* PdAu9Ag2 [P4/mmm], Ga substituting for Au (site 3 of 4), 1 in 36: LDA electronic DOS in a window of about ±0.4 eV centered on the Fermi energy 0.290 states/eV per atom
* In₃NiRh₂ [No. 164]: r2SCAN ΔE_f -0.36 eV per atom